DFT results

Compound  Symmetry  Case  Theory  Remark  Result
bare (001) surface of monoclinic HfO2  -  surface Hf atom (bonded to 6 O; 0.8 Å below the adsorbate-free surface's top heavy atom) beside intact adsorbed SiMe3(NHSiMe3), 0.95 nm⁻² coverage  HSE06 ΔSCF on r2SCAN+rVV10 geometries  its lab check passed, but had no case like this; the surface is metastable, as it has a lower form; at best metastable, as a reacted form is lower; a bond of the surface opens; less sure for a transition metal in a compound  Hf 4f7/2 relative binding energy (substrate line set to zero) -0.26 eV
aniline adsorbed on Ge(110), with one H on each top Ge atom  -  coverage 0.74 per nm², intact  r2SCAN+rVV10  -  closest nonbonded contact between adsorbate C and surface H 2.65 angstrom
reaction Rh(Me-amd)(CO)2* → Rh(CO)2* + Me-amd* on Rh(111) precovered with 10.2 O per nm²  -  1.57 nm² cell, Me-amd: N,N'-dimethylacetamidinate  harmonic transition-state theory on rev-vdW-DF2  this method missed its lab check on clean surfaces' barriers; DFT didn't follow the whole path; may be too fast, as any rise to the separated fragments isn't counted  log10 of the forward rate coefficient in s⁻¹ at 200 °C 2.0; log10 of the forward rate coefficient in s⁻¹ at 300 °C 3.9; log10 of the forward rate coefficient in s⁻¹ at 400 °C 5.2; decadic logarithm of the reactive sticking coefficient at 300 °C in the absence of blocking by the layer -1.8
GaP (F-43m) with Si on 3.12% of the P sites (7.7×10²⁰ cm⁻³)  -  periodic array of neutral dopants, at the undoped r2SCAN lattice, no spin-orbit coupling  HSE06 on r2SCAN geometries  not checked against measurements  folding-corrected band slope dE/dk at the Fermi surface relative to the undoped band's 1; fraction of spectral weight remaining in the unfolded band at the Fermi surface (FS) 79 %; Si character of the band at the Fermi surface 7.2 %; contribution of the replaced host atom to the band at the Fermi surface before doping 2.3 %
(101) face of α-cristobalite (SiO2) bearing 4.9 single silanols (≡Si–OH) per square nanometre  -  reaction In-O-H* + TiCl4 → In-O-TiCl3* + HCl (next cycle's ligand exchange; following O-H* + InMe3 → O-InMe2* + CH4 and then O-InMe2* + H2O → O-InMe(OH)* + CH4 and then O-InMe(OH)* + H2O → O-In(OH)2* + CH4; the grafted In is bonded to one O and one OH of the surface), computational cell spanning 1.63 nm^2  r2SCAN+rVV10  not checked against measurements; the starting surface has a lower form  ΔE_ads of the pre-reaction complex (negative when bound) -1.56 eV; reaction energy from separated reactants to separated products at the most favorable site found -0.52 eV
hexagonal La2O3  P-3m1, trigonal  Al_La-N_O pair, charge +2, spin 1/2, on the O site with 4 La at a mean 2.39 Å, about C1 symmetry, nucleus: N with 1 O at 1.37 Å, 1 Al at 1.94 Å and 2 La at 2.65 to 2.88 Å, part of the defect and with the most spin  DD-PBE0 on HSE06 geometries  -  isotropic part of the nitrogen-14 hyperfine tensor 25.7 MHz; ¹⁴N anisotropic hyperfine constant b (A∥ = a + 2b) 34.0 MHz; ¹⁴N quadrupole coupling constant e²qQ/h -6.15 MHz; integrated spin magnetization in the atom's Voronoi volume 0.675 electrons
interstitial In near the amorphous-SiO2-on-amorphous-InGaZnO4 interface (model 2)  -  z = 0.6 Å into a-SiO2 (z = 0 at interface 1), nearest bonded atoms 6 O at q = +3 and 6 O at q = +1  HISS  one site in one model; includes a wider rearrangement of the stack; not converged with the cell's size; the same calculation in HSE06 missed its lab check  +3/+1 CTL referenced to the VBM of amorphous InGaZnO4 2.97 eV
amorphous Ga2O3  -  O atom (bonded to 3 Ga at 1.83 to 2.01 Å) (the 5th highest in coupling of 5 such), defect-free, quenched sample 6  r2SCAN with semicore states  such values missed their lab check; a learned potential made the glass  C_Q (e²qQ/h) of ¹⁷O 4.60 MHz
HfZrO4  Pc, monoclinic  Al_Hf-Ti_Hf pair, polar orthorhombic phase, Hf and Zr in alternate (001) planes, charge -1, atom: Al with 6 O at 1.89 to 2.15 Å, part of the defect  r2SCAN ΔSCF  such values missed their lab check, which had only other elements  Al 2p core-level shift with respect to Al_Hf in the -1 charge state -0.12 eV; initial-state contribution to the Al 2p core-level shift relative to substitutional Al on the Hf site in charge state -1 -0.13 eV; final-state relaxation contribution to the Al 2p BE shift (reference: Al on the Hf sublattice at charge -1) 0.01 eV
hydroxylated monoclinic ZrO2(-111), with 4.5 bridging OH per nm²  -  reaction O-H* + Zr(OMe)4 → O-Zr(OMe)3* + MeOH (first ligand exchange), computational cell spanning 1.33 nm^2  HSE06-D3(BJ)//r2SCAN+rVV10  not checked against measurements; includes a rearrangement of the surface  ΔE_ads of the pre-reaction complex (negative when bound) -4.22 eV
amorphous indium-gallium oxide (1:1 In:Ga)  -  O atom (bonded to 2 In and 1 Ga; 3.34 Å from the defect) at interstitial H (charge +1; as a hydroxyl; nearest metals In at 2.7 Å, In at 2.7 Å, In at 2.8 Å, Ga at 3.0 Å and Ga at 3.4 Å)  LAK on r2SCAN geometries  such values missed their lab check; a learned potential made the glass; the sign means little, as η is near 1  C_Q (e²qQ/h) of ¹⁷O 4.15 MHz
one-electron reduction of aqueous [WOF3(OH)(H2O)] to [WOF3(OH)(H2O)]⁻  -  -  PBE0-D3(BJ)/SMD//B3LYP-D4 with no outer waters and a literature proton hydration energy  the same calculation in ωB97M-V/SMD missed its lab check; the method's mean absolute error on like measurements is 0.38 V  standard redox potential (vs. SHE) -0.37 V